Simulation summary

Compound & Symmetry & Case & Theory & Remark & Result & measured \\
\hline
NbCr$_{2}$Te$_{6}$ & #162 & - & r2SCAN+rVV10 & not the ground state & density of states within about 0.2 eV of the Fermi energy 0.302 states/eV per atom; spin polarization around the Fermi energy 44.73 %; largest local spin magnetic moment μ$_{spin}$ 3.158 Bohr magnetons & - \\
Co$_{3}$BSn & #221 & - & r2SCAN meta-GGA & - & length of lattice vector a 3.831 angstrom; ρ$_{calc}$ 9.048 g/cm3; mean NN distance 2.074 angstrom; min. B–1NN distance 1.915 angstrom; first-shell B bond distance (max.) 1.915 angstrom & - \\
BaAu2 & P6/mmm & - & PET-OMat-S (machine-learned potential) & - & c$_{44}$ 18.18 GPa; Voigt-Reuss-Hill Poisson ratio ν$_{VRH}$ 0.343; speed of sound (longitudinal, polycrystalline) 2.540 km s⁻¹; transverse acoustic velocity v$_{T}$ in polycrystalline form 1.242 km s⁻¹; θ$_{D}$ from elastic constants 134.7 K & - \\
Au$_{3}$Cu$_{5}$Co$_{2}$Fe$_{2}$ & #8 & -1% biaxial strain in the (001) plane & DFT (PBEsol) & - & magnetic moment per atom 0.74 μB per atom & - \\
MoV$_{5}$C$_{4}$ & #83 & - & BLYP & - & density of states within about 0.2 eV of the Fermi energy 0.502 states/eV per atom & - \\
AlGeP & P3m1 & - & PET-OMat-S (machine-learned potential) & without LO-TO splitting & highest Γ-point phonon frequency 425 1/cm & - \\
K$_{2}$TeCl$_{4}$Br$_{2}$ & #139 & - & PET-MAD-S 1.6 (machine-learned potential) & - & minimum optical phonon frequency ω$_{min}$ at the Γ point (imaginary modes negative) -51.82 1/cm & - \\
NdCo3Ga2 & P6/mmm & - & DFT (PBE) & - & length of lattice vector a 9.116 angstrom; lattice parameter c 3.843 angstrom & a = 8.862, c = 4.105 Å (HoNi2.6Ga2.4 type) \\
CuBiBaSe$_{3}$ & #63 & on the lattice of BaBiCuTe3 & DFT (PBEsol) & - & theoretical energy gap 0.59 eV & - \\
triclinic Mo$_{2}$Ag$_{2}$O$_{7}$ & - & - & r2SCAN meta-GGA & - & E$_{f}$ -1.60 eV atom⁻¹ & - \\
NiPd3 & Cmmm & on the lattice of PtPd3 & DFT (PBEsol) & - & mean NN distance 2.743 angstrom; average distance from the Ni site to its 12 nearest neighbors 2.746 angstrom & - \\
NbRu2Al3 & P4/mmm & +3.38% shear strain between [001] and [100] & r2SCAN meta-GGA & - & density of states within about 0.2 eV of the Fermi energy 0.665 states/eV per atom; strain energy 6.352 meV atom⁻¹; shearing stress (τ) 4.203 GPa & - \\
Ag3CuSe2 & R-3m & - & PET-OMAD-S (machine-learned potential) & - & relative total energy (R32 phase taken as zero) 164.6 meV atom⁻¹ & - \\
Ga$_{2}$CuPtSr & #129 & - & PET-MAD-S 1.6 (machine-learned potential) & - & E$_{f}$ -0.66 eV atom⁻¹ & - \\
WMoZrO$_{8}$ & #8 & - & DFT (PBEsol) & - & atomic volume 16.6 A^3/atom & - \\
Rh$_{4}$La$_{3}$Ge$_{4}$ & #71 & - & r2SCAN meta-GGA & - & atomic volume 20.5 A^3/atom & - \\
Zn$_{5}$CdSe$_{2}$Te$_{4}$ & #156 & - & HSE06 hybrid DFT & - & atomic volume 28.0 A^3/atom & - \\
Cu$_{3}$SbSe$_{4}$ & #7 & - & SCAN+rVV10 & doubtful: it includes the strain energy of another functional's geometry & E$_{f}$ -0.13 eV atom⁻¹ & Cu3SbSe4 (I-42m): formation enthalpy = -178.6 kJ/mol (298 K, EMF) \\
Cu3P2 & P42/nmc & - & DFT (PBEsol) & - & ρ$_{calc}$ 5.717 g/cm3; mean NN distance 2.269 angstrom; length of lattice vector a 7.471 angstrom; lattice parameter c 10.51 angstrom; Cu-site bond distance averaged over the first neighbor shell 2.297 angstrom & - \\
Bi$_{2}$LiNa$_{4}$Cs & #156 & - & r2SCAN meta-GGA & - & E$_{f}$ -0.48 eV atom⁻¹ & - \\
Ru$_{4}$ZrMg$_{2}$Ge & #123 & - & SOGGA & - & E$_{f}$ -0.19 eV atom⁻¹ & - \\
Cs2HfO3 & P21/c & - & EV93 & - & average electronic part of the relative permittivity 2.838; static refractive index n(0) averaged over directions 1.685 & - \\
Er2CuO4 & #139 & - & DFT (PBEsol) & - & ρ$_{calc}$ 9.245 g/cm3; mean NN distance 2.087 angstrom; length of lattice vector a 3.804 angstrom; lattice parameter c 11.47 angstrom; average distance from the Er site to its 4 nearest neighbors 2.226 angstrom & - \\
InAlSe2 & P4/mmm & - & r2SCAN meta-GGA & - & E$_{f}$ -0.44 eV atom⁻¹ & - \\
LiFe3C & Pm-3m & - & MS-PBEl & - & atomic volume 10.7 A^3/atom & - \\
Cu$_{4}$Co$_{4}$Ru & #139 & - & HSE06 hybrid DFT & - & magnetic moment per atom 1.16 μB per atom & - \\
InCaF$_{6}$ & #225 & - & r2SCAN meta-GGA & - & length of lattice vector a 8.643 angstrom; ρ$_{calc}$ 2.767 g/cm3; mean NN distance 2.096 angstrom; min. Ca–1NN distance 2.247 angstrom; first-shell Ca bond distance (max.) 2.247 angstrom & - \\
Na2CdSnSSe3 & Cm & - & DFT (PBEsol) & - & minimum optical phonon frequency ω$_{min}$ at the Γ point (imaginary modes negative) 38.70 1/cm & - \\
Ru2SiGe & Fm-3m & - & DFT (PBEsol) & - & atomic volume 13.0 A^3/atom & - \\
AsAl3N3Sb & Cm & - & optB88-vdW & - & density of states within about 0.2 eV of the Fermi energy 0.053 states/eV per atom & - \\
YLuBi2 & P4/mmm & on the lattice of YUBi2 & DFT (PBEsol) & without LO-TO splitting & highest Γ-point phonon frequency 152 1/cm & - \\
Na$_{4}$AgCl$_{5}$ & #71 & on the lattice of KNa4Cl5 & PET-OMAD-S+D3(BJ) (machine-learned potential) & - & Voigt–Reuss–Hill shear modulus 12.27 GPa; VRH Young's modulus 30.94 GPa; Voigt-Reuss-Hill Poisson ratio ν$_{VRH}$ 0.261; speed of sound (longitudinal, polycrystalline) 3.696 km s⁻¹; transverse acoustic velocity v$_{T}$ in polycrystalline form 2.101 km s⁻¹; θ$_{D}$ from elastic constants 246.2 K & - \\